Formula & Space group & Case & Functional & Result \\
\hline
Y2Ge2Bi & P4/mbm & Cd substituting for Bi, 1 in 6 & r2SCAN+SOC & N(E) within ~0.4 eV of E$_{F}$ 0.450 states/eV per atom \\
tetragonal Ca$_{2}$Cu$_{6}$P$_{5}$ & I4/mmm & neutral P vacancy defect (site 1 of 3), simulation box of 26 atoms & DFT-PBEsol & N(E) within ~0.4 eV of E$_{F}$ 0.239 states/eV per atom \\
triclinic Cu$_{3}$AgGe$_{2}$S$_{6}$ & P1 & - & DFT-r2SCAN & N(E) within ~0.4 eV of E$_{F}$ 0.116 states/eV per atom; formation energy referenced to the Imm2 phases of Cu$_{2}$GeS$_{3}$ and Ag$_{2}$GeS$_{3}$ 8.811 meV atom⁻¹ \\
monoclinic Ta$_{5}$Ru$_{6}$Pt & C2/m & neutral Ru vacancy defect (next to 1 Pt, 5 Ru and 7 Ta), simulation box of 24 atoms & DFT-r2SCAN & N(E) within ~0.4 eV of E$_{F}$ 0.554 states/eV per atom \\
CeIrIn5 & P4/mmm & Sn substituting for In (12-fold site), 1 in 20 & DFT-PBEsol & N(E) within ~0.4 eV of E$_{F}$ 1.103 states/eV per atom; spin polarisation near the Fermi level 37.17 %; total spin magnetic moment of the cell 3.058 Bohr magnetons; maximum local spin moment 0.600 Bohr magnetons \\
TiMo3Se2Te6 & P3m1 & - & rVV10 & N(E) within ~0.4 eV of E$_{F}$ 0.328 states/eV per atom \\
In3N2P & Cmc21 & Mg substituting for In (site 3 of 3), 1 in 12 & DFT-HSE06 & N(E) within ~0.4 eV of E$_{F}$ 0.086 states/eV per atom \\
hexagonal Cu$_{13}$Zn$_{3}$ & P-6m2 & - & rev-vdW-DF2 & N(E) within ~0.4 eV of E$_{F}$ 0.275 states/eV per atom \\